DFT (r2SCAN) run on zinc-blende ZnSe (F-43m), +2.25% uniaxial strain along [110] finished: calculated band gap = 1.77 eV [expt.: unstrained ZnSe (F-43m): band gap 2.58 eV (298 K, direct)]
DFT-LDA run on WC-type tantalum(IV) carbide (P-6m2), +2.25% shear strain between [11-20] and [1-100] finished: calculated band gap = 0.00 eV
hybrid DFT (HSE06) run on AgO2 (Immm), on the lattice of LiO2 finished: calculated band gap = 0.00 eV
GW (G₀W₀@HSE06) run on AuAlSe2 (I-42d) finished: calculated band gap = 1.39 eV